Simulation summary

DFT-LDA run on WHfN2 [P-6m2] finished: cell parameter a = 2.900 Å, lattice constant c = 5.802 Å, mass per unit volume = 15.34 g/cm^3, mean nearest-neighbour distance = 2.175 Å, average nearest-neighbor distance around N (CN = 6) = 2.217 Å
DFT (PBE) run on Be2CaGe2 [P4/nmm], hafnium-for-calcium substitution (Hf(Ca)), sublattice concentration 1/8 finished: cell parameter a = 4.034 Å, lattice constant c = 9.783 Å, doped-site bond distance d_avg, averaged over the 16 nearest neighbours = 3.075 Å, per-atom volume change ΔV/V_0 = -1.476 %
r²SCAN+D3(BJ) run on trigonal antimony triiodide, zinc-for-antimony substitution (Zn(Sb)), 12.5% Zn-doped finished: cell parameter a = 7.354 Å, lattice constant c = 20.76 Å, doped-site bond distance d_avg, averaged over the 6 nearest neighbours = 2.855 Å, per-atom volume change ΔV/V_0 = -2.680 %
PBE+D3(BJ) run on In2SeS [P3m1] finished: cell parameter a = 3.948 Å, lattice constant c = 16.26 Å, mass per unit volume = 5.154 g/cm^3, mean nearest-neighbour distance = 2.592 Å, average interlayer spacing = 8.132 Å
DFT (PBEsol) run on Sb (antimony) [C2/m], germanium substitutional (Ge(Sb)), 12.5% Ge-doped, under +0.75% (11-20) epitaxial strain finished: cell parameter a = 7.527 Å, b lattice parameter = 4.166 Å, lattice constant c = 4.474 Å, doped-site bond distance d_avg, averaged over the 6 nearest neighbours = 3.044 Å, per-atom volume change ΔV/V_0 = -3.429 %
DFT (PBE) run on PbTiO3 (PTO) [Pm], gallium-for-lead substitution (Ga(Pb)), sublattice concentration 1/6 finished: cell parameter a = 3.826 Å, b lattice parameter = 3.823 Å, lattice constant c = 4.815 Å, doped-site bond distance d_avg, averaged over the 4 nearest neighbours = 2.048 Å, per-atom volume change ΔV/V_0 = 0.217 %
DFT-LDA run on HfZrO4 [P-4m2] finished: cell parameter a = 3.545 Å, lattice constant c = 5.095 Å
DFT (PBEsol) run on ordered Cd0.25Zn0.75S [P3m1] finished: cell parameter a = 3.854 Å, lattice constant c = 12.74 Å
r2SCAN meta-GGA run on Zn2MgTe3 [P3m1], lanthanum-for-magnesium substitution (La(Mg)), sublattice concentration 1/4 finished: cell parameter a = 4.439 Å, lattice constant c = 11.04 Å, doped-site bond distance d_avg, averaged over the 4 nearest neighbours = 3.071 Å, per-atom volume change ΔV/V_0 = 3.896 %
r2SCAN meta-GGA run on stannite-type CFTSe finished: cell parameter a = 5.726 Å, lattice constant c = 11.21 Å; vs measured: a = 5.705 Å (tetragonal)
DFT (PBEsol) run on In4Ga2P3Sb3 [C2] finished: cell parameter a = 18.00 Å, b lattice parameter = 6.080 Å, lattice constant c = 6.043 Å, mass per unit volume = 5.307 g/cm^3, mean nearest-neighbour distance = 2.509 Å, angle β between the conventional lattice vectors a and c = 90.74 degrees
DFT (PBE) run on zinc metagermanate ilmenite, gallium-for-germanium substitution (Ga(Ge)), 12.5% Ga-doped finished: cell parameter a = 5.059 Å, lattice constant c = 14.03 Å, doped-site bond distance d_avg, averaged over the 6 nearest neighbours = 2.013 Å, per-atom volume change ΔV/V_0 = 0.173 %
PBE+D3(BJ) run on Sn3TiS7Se [P3m1], indium-for-tin substitution (In(Sn)) (site 3 of 3), sublattice concentration 1/9 finished: cell parameter a = 3.627 Å, lattice constant c = 22.78 Å, doped-site bond distance d_avg, averaged over the 6 nearest neighbours = 2.608 Å, per-atom volume change ΔV/V_0 = -1.788 %
DFT (PBE) run on Ca2WMoO8 [C2], N substituting for O (site 1 of 4), 12.5% N finished: cell parameter a = 11.51 Å, b lattice parameter = 6.623 Å, lattice constant c = 5.001 Å, avg. dopant–NN distance = 1.846 Å, per-atom volume change ΔV/V_0 = 2.730 %
r²SCAN+rVV10 run on W4S4Se3Te [Pm], Cr substituting for W (site 2 of 4), 12.5% Cr finished: cell parameter a = 5.608 Å, b lattice parameter = 3.257 Å, lattice constant c = 13.11 Å, doped-site bond distance d_avg, averaged over the 6 nearest neighbours = 2.403 Å, per-atom volume change ΔV/V_0 = -0.924 %
DFT (PBEsol) run on ordered Sn0.5Ge0.5O2 [Pmn21] finished: cell parameter a = 3.066 Å, b lattice parameter = 9.231 Å, lattice constant c = 4.576 Å, mass per unit volume = 6.548 g/cm^3, mean nearest-neighbour distance = 1.941 Å, closest atom–atom distance = 1.885 Å